Simulation summary

[r²SCAN] B at the coincidence interface of Cu(111) with O-terminated α-quartz SiO2(0001), most stable interstitial site that displaces no host atom, one solute atom per 0.66 nm², matched at 4:1 surface cells, rotated by 0°, SiO2 strained by 2.8% and 2.8% (remark: not checked against measurements; an idealized interface, with no sites tried inside the SiO2): solute segregation energy, referenced to an interstitial site in bulk Cu (negative values favour segregation) = -2.14 eV
[RPBE] solute B atom at the (111) pure twist boundary (Σ7 CSL) in fcc Cu, 1.16 nm² per solute atom (remark: the same calculation in r2SCAN missed its lab check): ΔE_seg for the lowest-energy segregation site, bulk Cu interstitial reference (negative = attractive) = -0.48 eV
[r2SCAN+rVV10] O at the coincidence interface of Cu(111) with two sheets of 2H-MoS2, lowest-energy interstitial site, 1 solute per 1.04 nm², 19:12 surface-cell coincidence, twist 6.6°, MoS₂ strain -0.2% and -0.2% (remark: not checked against measurements; an idealized interface, with no sites tried inside the MoS2): solute segregation energy, referenced to an interstitial site in bulk Cu (negative values favour segregation) = -0.87 eV
[r²SCAN] H segregated to the coincidence interface between Cu(111) and N-terminated wurtzite AlN(000-1), most stable interstitial site that displaces no host atom, one solute atom per 0.72 nm², matched at 13:9 surface cells, rotated by 13.9°, AlN strained by -2.2% and -2.2% (remark: not checked against measurements; an idealized interface, with no sites tried inside the AlN; the cell's two interfaces act on each other across the thin layer): solute segregation energy, referenced to an interstitial site in bulk Cu (negative values favour segregation) = -0.48 eV